Calculated properties

[DFT (r2SCAN)] monoclinic NbW₃Se₆Te₂ (No. 6), ε_[010] = +1.6%, uniaxial (remark: doubtful): density of states within about 0.4 eV of the Fermi energy = 0.250 states/eV per atom